According to r2SCAN+rVV10, a (010)-oriented Hg₄TeSe₃ surface (Pmn2₁) (outermost layer HgTe, subsurface HgSe) has an azimuthally averaged tensile surface stress of 0.5 N/m.

According to r2SCAN with HSE06 band edges, a substitutional Te impurity at the Sb site in Li₃DySb₂ (P3̄m1) (growth conditions most conducive to defect formation) has a ΔHf (EF = E_VBM + Eg/2) of 0.20 eV.

At the r2SCAN+rVV10 level, a (011̄)-oriented Au₂SnF₈ surface (P1̄) (outermost layer F, subsurface F and F, from the bulk band edges) shows an E_vac − E_VBM of 9.14 eV.

At the DFT-r2SCAN level, a (100)-oriented Sr₂Pd surface (Pnma) (outermost layer Sr, subsurface Sr) shows an electron work function of 2.62 eV.

According to r2SCAN with HSE06 band edges, a Se monovacancy in Zn₈Se₇S (F4̄3m) (4a (0, 0, 0)) (remark: further charges may be stable) has an E(2+/0) - E_VBM of 1.39 eV and an E_CBM - E(2+/0) of 1.08 eV.

At the DFT-HSE06 level, a substitutional C impurity at the Si site complexed with a substitutional Ti impurity at the Si site in beta-silicon nitride shows a pair binding energy for C_Si⁺ + Ti_Si⁰ ⇌ (C_Si–Ti_Si)⁺ (energy cost of separating the pair) of 0.64 eV, a pair binding energy for C_Si⁰ + Ti_Si⁰ ⇌ (C_Si–Ti_Si)⁰ (energy cost of separating the pair) of 0.31 eV, a pair binding energy for C_Si⁰ + Ti_Si⁻ ⇌ (C_Si–Ti_Si)⁻ (energy cost of separating the pair) of 0.56 eV, a pair binding energy for C_Si⁻ + Ti_Si⁻ ⇌ (C_Si–Ti_Si)²⁻ (energy cost of separating the pair) of 0.70 eV and a pair binding energy for C_Si²⁻ + Ti_Si⁻ ⇌ (C_Si–Ti_Si)³⁻ (energy cost of separating the pair) of -0.02 eV.

At the r2SCAN+rVV10 level, the (100) surface of Ag3SnSe2S2 (C2) (ending in half a plane of Ag over Se) shows an electron work function of 5.94 eV.

At the DFT-r2SCAN level, the (001) surface of Nb4O5 (P42/nmc) (ending in 2 Nb over 5 O) shows an azimuthally averaged tensile surface stress of 1.3 N/m.

According to DFT-HSE06, a substitutional Al impurity at the Mg site in geikielite (magnesium metatitanate) (remark: further charges may be stable) has an E(+/0) - E_VBM of 4.43 eV and an E_CBM - E(+/0) of 0.88 eV.

At the DFT-r2SCAN level, the (110) surface of MgB7 (Imma) (ending in half a plane of Mg over 2 B, from the bulk band edges) shows a conduction band minimum below the vacuum level of 3.50 eV.

At the r2SCAN+rVV10 with HSE06 band edges level, Br on Se's site in AgScP2Se6 (P-31c) shows an E(+/0) - E_VBM of 0.94 eV, an E_CBM - E(+/0) of 1.44 eV, an E(0/-) - E_VBM of 0.97 eV and an E_CBM - E(0/-) of 1.41 eV.

At the DFT-r2SCAN level, the (131) surface of Mn5B6 (Cmmm) (ending in B over Mn2B2) shows an electron work function of 4.82 eV.

According to r2SCAN with HSE06 band edges, a substitutional K impurity at the Ba site in Ba₂P₂TeO₉ (P1̄) (2i position, fractional coordinates 0.37, 0.81, 0.42) (remark: further charges may be stable) has a zero-phonon line (ZPL) for electron capture at q = 0 of 3.67 eV, a lattice reorganization energy λ (e⁻ capture, initial q = 0) of 1.35 eV, an average phonon energy for electron capture in charge state 0 of 69 meV, a Huang–Rhys factor (lower bound) for electron capture in the 0 charge state of 19.7, a classical energy barrier to non-radiative electron capture by the defect in charge state 0 of 1.00 eV and a vertical emission energy for radiative electron capture by the 0 state of 2.32 eV.

At the DFT-r2SCAN level, N on O's site next to a vacancy of O in hexagonal La2O3 (P-3m1) (remark: a level of N_O–v_O may be missing) shows a metastable E(5+/4+) - E_VBM of 0.38 eV, a metastable E(4+/3+) - E_VBM of 1.15 eV and a metastable E(3+/2+) - E_VBM of 0.78 eV.

According to r2SCAN with HSE06 band edges, a Cd monovacancy in MgCdO₂ (R3̄m) has an E(-/2-) - E_VBM of 0.96 eV and an E_CBM - E(-/2-) of 1.97 eV.

According to DFT-HSE06, a substitutional Al impurity at the Mg site in inverse spinel magnesium gallate (P4₁22) (remark: further charges may be stable) has an E(+/0) - E_VBM of 4.71 eV and an E_CBM - E(+/0) of 0.04 eV.